Within PBEsol on rescaled r²SCAN geometries, the substitutional-interstitial Cu-O pair (Cu on the Ru site) in ruthenium aluminide [Pm3̄m] (structure type: CsCl, supercell size: 108 sites) (remark: not checked against measurements; the interaction reaches far, so further shells and periodic images may matter; only an order of magnitude, with no vibrational entropy) is found to have an equilibrium log₁₀[c_pair/(c1 c2)] in dilute solution at 100 °C (c1 and c2 for unpaired atoms, all concentrations per host atom) of 1.9 and an equilibrium log₁₀[c_pair/(c1 c2)] in dilute solution at 400 °C (c1 and c2 for unpaired atoms, all concentrations per host atom) of 1.5.
Within RPBE on rescaled r²SCAN geometries, the Ta-O pair (Ta on Mo's site and interstitial O) in Mo [Im-3m] (108-site supercell) (remark: not checked against measurements; only an order of magnitude, with no vibrational entropy) is found to have an equilibrium log₁₀[c_pair/(c1 c2)] in dilute solution at 100 °C (c1 and c2 for unpaired atoms, all concentrations per host atom) of 4.2 and an equilibrium log₁₀[c_pair/(c1 c2)] in dilute solution at 400 °C (c1 and c2 for unpaired atoms, all concentrations per host atom) of 2.6.